Calculated properties

r²SCAN+rVV10 predicts that a surface Ru atom (bonded to 2 H and 9 Ru; level with the adsorbate-free surface's top heavy atom; one of 3 alike) beside reacted Hf(NEt2)4 (turned into C16H41HfN4 (with H from the slab, with no bond to the surface)) on Ru(0001), with a full layer of H in fcc hollows (coverage 0.63 per nm²) (remark: other products may be lower) has a shortest Ru–H bond length of 1.88 Å, a longest Ru-H bond distance of 1.89 Å, a d_min(Ru–Ru) of 2.60 Å and a longest Ru–Ru bond of 2.72 Å.